Calculated properties

With r²SCAN, we obtain for tetragonal PtRhW [I4mm] a D(E_F) of 0.70 per eV per atom.
Calculations on monoclinic CFeSc [C2/m] with r²SCAN yield a volume per atom of 12 Å³ per atom.
With r²SCAN, we obtain for monoclinic Ge4Pd2Sr3 [C2/m] a modulus of elasticity in shear of 31.4 GPa, a Young's modulus E of 80.5 GPa, a Poisson ratio of 0.28, a ρ_calc of 5.74 g/cc, an incompressibility K of 58.8 GPa and an A^U of 0.43.
Calculations on tetragonal Ni2Ti3W [P4/mmm] with r²SCAN yield a ΔH_f of -0.2 eV atom⁻¹.
Calculations on BaSrCa2 [Cm] with r²SCAN yield a smallest calcium–calcium separation d_min of 4.06 angstrom, a minimum Sr–Ca interatomic distance of 4.10 angstrom and a minimum Ba–Ca interatomic distance of 4.11 angstrom.
With HSE, we obtain for hexagonal Cu2GeLa2Sn [P-6m2] a calculated bandgap of 0.0 eV.
With r²SCAN, we obtain for HfBe [Cmcm] a magnetic moment at the Hf site of 0.11 μB.
Calculations on tetragonal MnRh2Ti [P4/mmm] with r²SCAN yield a perceptual lightness L* of 77, a CIELAB red-green coordinate a* of 1, a color parameter b* of -2 and a chroma (C*_ab) of 3.